Calculated properties

HSE06 run on Be₄CdSe₂Te₃ (R3m) finished: calculated minimum direct band gap = 2.768 eV, harmonic average of the effective mass of holes over crystal directions = 0.337 mₑ
LDA run on Cs₂CoSeSF (Cm), uniaxial [112̄0] strain of -1% finished: calculated minimum direct band gap = 0.754 eV
optB88-vdW run on CsTlF2 (Amm2), on the lattice of RbTlF2 (remark: doubtful: it relaxed to a cell whose proportions differ from the given one's by over 8%) finished: calculated minimum direct band gap = 2.991 eV
LDA run on Sr2MgO2I2 (C2/m) finished: calculated minimum direct band gap = 3.151 eV
HSE06 run on Zn₂Hg₂SSe₃ (P3m1), ε_biax = +2.4% in the (0001) plane, all other strains zero finished: calculated minimum direct band gap = 0.730 eV, energy difference ΔE with respect to the unstrained lattice = 10.85 meV atom⁻¹, average in-plane normal stress (+ tensile, − compressive) = 2.793 GPa
MN12-SX run on Cd₃ZnSe₃Te (Pmm2) finished: calculated minimum direct band gap = 1.362 eV
SOGGA run on Sc₃Cu₃SeS₅ (P31m) finished: calculated minimum direct band gap = 1.471 eV
evGW0@r2SCAN run on BaSrAl₄Se₄Te₄ (C222) finished: calculated minimum direct band gap = 4.005 eV, median ħω of optical transitions = 6.787 eV